Simulation summary

Ga4Al4P3N5 (I-42m) by PW91 (remark: doubtful: it includes the strain energy of another functional's geometry) => energy of mixing from GaAlP2 and GaAlN2 in the P-4m2 structure 207.9 meV/atom